DFT results

Q: What does EAM (force field) give for FePt3Ni2 in P-1?
A: The volume is 13 Å³/atom.